* Ir (fcc) sigma-7 (321)[-111] symmetric tilt grain boundary with F solute, solute replacing Ir at 2.6 Å from the GB plane, coverage of 1 atom per 0.83 nm²: DFT-r2SCAN (remark: this method missed its lab check) energy change on moving the solute from a substitutional site in bulk Ir to the segregation site -0.86 eV